Computed values

non-crystalline In-Ga oxide of metal composition In:Ga = 1:5, O atom (neighbours Ga at 1.84 Å (which has 4 O), Ga at 1.89 Å (4 O), In at 2.20 Å (5 O); 2.44 Å from the defect) at an O vacancy (charge +2; the missing O was bonded to 3 Ga; nearest metals Ga at 2.1 Å, Ga at 2.6 Å, Ga at 2.7 Å, Ga at 3.1 Å and Ga at 3.4 Å) | r2SCAN (remark: such values missed their lab check; a learned potential made the glass; includes a lasting rearrangement of the glass) | ¹⁷O quadrupolar coupling constant C_Q 6.20 MHz | ηQ 0.49